{"formula": "AlNi2Ta", "sg": "P4/mmm", "xc": "AM05", "DOS within ~0.2 eV of EF [states/eV per atom]": 0.691}
{"formula": "SnAgCa2", "sg": "Fm-3m", "xc": "TPSS", "DOS within ~0.2 eV of EF [states/eV per atom]": 0.430, "⟨vF⟩ [10⁵ m/s]": 5.825}
{"formula": "Au5Sn", "sg": "R32", "xc": "LDA (VWN)", "DOS within ~0.2 eV of EF [states/eV per atom]": 0.286}
{"formula": "In4NAs3", "sg": "Amm2", "case": "-2.25% biaxial strain in the (001) plane", "xc": "v2-sregTM", "DOS within ~0.2 eV of EF [states/eV per atom]": 0.131}
{"formula": "TiP (titanium phosphide)", "sg": "R3m", "xc": "rSCAN", "DOS within ~0.2 eV of EF [states/eV per atom]": 0.344, "⟨vF⟩ [10⁵ m/s]": 2.740}
{"formula": "CuAu", "sg": "I4_1/amd", "xc": "r2SCAN meta-GGA", "DOS within ~0.2 eV of EF [states/eV per atom]": 0.284, "⟨vF⟩ [10⁵ m/s]": 10.87}
{"formula": "Pt5PdCo2", "sg": "I4/mmm", "case": "-1.2% uniaxial strain along [001]", "xc": "HISS", "DOS within ~0.2 eV of EF [states/eV per atom]": 0.446, "spin polarisation in the vicinity of the Fermi level [%]": -22.47, "highest spin moment of any atom [μB]": 2.570, "longitudinal stress in uniaxial tension (+) or compression (−) [GPa]": -1.777}
{"formula": "AlZnCuTi", "sg": "F-43m", "case": "on the lattice of TiPdZnAl", "xc": "r2SCAN meta-GGA", "DOS within ~0.2 eV of EF [states/eV per atom]": 0.489, "⟨vF⟩ [10⁵ m/s]": 3.658, "polarization-averaged intraband plasma energy [eV]": 3.842, "ρ × λ (directional average) [10⁻¹⁶ Ω m²]": 15.60}
{"formula": "IrSn2", "sg": "I4/mcm", "case": "on the lattice of CoSn2", "xc": "HSEsol+SOC", "DOS within ~0.2 eV of EF [states/eV per atom]": 0.203}
{"formula": "Zn2Ni4ScYSr2", "sg": "C222", "case": "on the lattice of Sr2YScPt4Zn2", "xc": "OFR2", "DOS within ~0.2 eV of EF [states/eV per atom]": 0.655}
{"formula": "Mo8Ta", "sg": "I4/mmm", "case": "+0.75% shear strain between [001] and [100]", "xc": "r2SCAN meta-GGA", "DOS within ~0.2 eV of EF [states/eV per atom]": 0.483, "strain energy [meV/atom]": 0.253, "τ_shear [GPa]": 0.732}
{"formula": "CoSi (cobalt monosilicide)", "sg": "Immm", "case": "on the lattice of RuSi", "xc": "HSE06 hybrid DFT", "DOS within ~0.2 eV of EF [states/eV per atom]": 0.264, "spin polarisation in the vicinity of the Fermi level [%]": 20.85, "highest spin moment of any atom [μB]": 1.550}
{"formula": "ReWS3Te", "sg": "P3m1", "case": "+3.38% shear strain between [0001] and [1-100]", "xc": "HSE06+D3(BJ)", "DOS within ~0.2 eV of EF [states/eV per atom]": 0.281, "strain energy [meV/atom]": 1.550, "τ_shear [GPa]": 0.781}
{"formula": "PdCu2Sn2", "sg": "P-6m2", "xc": "rVV10", "DOS within ~0.2 eV of EF [states/eV per atom]": 0.326}
{"formula": "ZnCaBa", "sg": "P4/mmm", "xc": "HSE06 hybrid DFT", "DOS within ~0.2 eV of EF [states/eV per atom]": 0.720}
{"formula": "Hf2GeN", "sg": "P63/mmc", "case": "+2.4% biaxial strain in the (0001) plane", "xc": "GGA-PBEsol", "DOS within ~0.2 eV of EF [states/eV per atom]": 0.388, "mean in-plane normal stress in the tension-positive convention [GPa]": 4.949}
{"formula": "IrAu3", "sg": "I4/mmm", "xc": "LDA+SOC", "DOS within ~0.2 eV of EF [states/eV per atom]": 0.874, "⟨vF⟩ [10⁵ m/s]": 2.254}
{"formula": "PbAg2BeTe3Se", "sg": "P1", "xc": "GGA-PBEsol", "DOS within ~0.2 eV of EF [states/eV per atom]": 0.175}
{"formula": "Co3Ir3MoTi", "sg": "P-4m2", "xc": "r²SCAN-L", "DOS within ~0.2 eV of EF [states/eV per atom]": 0.634}
{"formula": "MoSi2-type AlAu2", "sg": "I4/mmm", "case": "-1% biaxial strain in the (001) plane", "xc": "rSCAN", "DOS within ~0.2 eV of EF [states/eV per atom]": 0.219, "⟨vF⟩ [10⁵ m/s]": 12.35}
{"formula": "La2Cu2In", "sg": "Immm", "xc": "HSE06 hybrid DFT", "DOS within ~0.2 eV of EF [states/eV per atom]": 0.588}
{"formula": "SnCu2Te3", "sg": "Imm2", "xc": "GGA-PBEsol", "DOS within ~0.2 eV of EF [states/eV per atom]": 0.152}
{"formula": "InCu2Ta", "sg": "Fm-3m", "case": "+1% biaxial strain in the (110) plane", "xc": "r²SCAN+SOC", "DOS within ~0.2 eV of EF [states/eV per atom]": 0.437, "⟨vF⟩ [10⁵ m/s]": 3.517}
{"formula": "SnHgCu2Se3Te", "sg": "Cm", "case": "-0.5% biaxial strain in the (010) plane", "xc": "rVV10", "DOS within ~0.2 eV of EF [states/eV per atom]": 0.090}